MACE-MPA-0 (machine-learned potential) run on CdMnSSe (space group R3m, no. 160) (remark: not the ground state) finished: G_VRH = 25.21 GPa, E_Hill = 67.13 GPa, elastic constant C11 = 101.7 GPa, elastic constant C12 = 48.19 GPa, elastic constant C13 = 49.73 GPa, elastic constant C33 = 99.21 GPa
MACE-MPA-0 (machine-learned potential) run on BaPbZr2O6 (space group Pmm2, no. 25) finished: mean atomic volume = 15 Å³ per atom
PBE+D3(BJ) run on NbTaSe2Te2 (space group P-6m2, no. 187), at a pressure of 3 GPa finished: electronic density of states near the Fermi level (within about 0.2 eV) = 1.051 states/eV per atom
LDA run on HfTi3Si2Ge2 (space group Pmmm, no. 47) (remark: doubtful: it includes the strain energy of another functional's geometry) finished: ΔHf = -0.5 eV atom⁻¹
PET-OMAD-S (machine-learned potential) run on elpasolite CLLC, sheared by +0.75% between the [001] and [110] axes finished: strain energy = -1.136 meV/atom, shear stress = -0.201 GPa
r2SCAN+D3(BJ) run on B2NP (space group P-6m2, no. 187), at a pressure of 1 GPa finished: calculated minimum vertical band gap = 0.563 eV
PBEsol run on Li2NbAsO6 (space group R3, no. 146), +3% strain along [0001], no Poisson relaxation finished: electron band mass = 1.05 m_0
PW91 run on Li4AsH (space group I41/a, no. 88), under uniaxial strain of -2.25% in the [001] direction finished: electron band mass = 0.32 m_0
PET-MAD-S 1.6 (machine-learned potential) run on layered LiTiO2 (space group R-3m), +0.8% uniaxial strain along [1-100] finished: mean atomic volume = 9 Å³ per atom
PBEsol run on Ti2CN (space group R-3m), +1.6% uniaxial strain along [0001], other dimensions held finished: average nearest-neighbor distance ⟨dNN⟩ = 2.124 Å, min. Ti–1NN distance = 2.119 Å, longest Ti bond length in the first coordination shell = 2.156 Å
PBE run on ZrNb2WN4 (space group Cm, no. 8) finished: crystallographic density Dx = 9.695 g/cm3, average nearest-neighbor distance ⟨dNN⟩ = 2.215 Å, lattice parameter a = 12.81 Å, unit cell dimension b = 2.950 Å, c-axis length = 5.106 Å, angle between the a and c axes of the conventional cell = 113.4 degrees
r2SCAN run on MgZn2O3 (space group P3m1, no. 156) finished: electron band mass = 0.26 m_0